According to DFT (LDA), Ge1 Mo2 Si7 W2 (I4mm) (remark: doubtful: it includes the strain energy of another functional's geometry) has an energy of mixing from WMoGe4 and WMoSi4 in the P4/mmm structure of 6.978 meV/atom.
At the r2SCAN+rVV10 level, Ge3 Mo2 Si5 W2 (I4mm) (remark: doubtful: it includes the strain energy of another functional's geometry) shows an energy of mixing from WMoGe4 and WMoSi4 in the P4/mmm structure of 24.85 meV/atom.